DFT results

Crystal & Symmetry & Method & Result \\
\hline
Br₂S₂Zr & C2/m & SevenNet-0+D3(BJ) (machine-learned potential) & shear modulus (VRH average) 8.52 GPa; E_VRH 22.59 GPa; isotropic Poisson ratio (VRH) 0.326 \\
CaMg6Y2 & P6/mmm & MACE-MPA-0 (machine-learned potential) & shear modulus (VRH average) 22.32 GPa; E_VRH 54.52 GPa; C11 76.14 GPa; C12 23.29 GPa; C13 15.96 GPa; C33 43.86 GPa \\